DFT results

When Ga4Al2BAs7 (space group R3m) is calculated with r²SCAN, the lowest optical phonon at the zone centre (negative if imaginary) is 38.99 cm⁻¹, the mean lattice thermal conductivity at 300 K is 17.47 W/(m K), the lattice thermal conductivity across the c axis at 300 K is 18.67 W/(m K) and the mean lattice thermal conductivity at 300 K with a single isotope of each element is 17.69 W/(m K).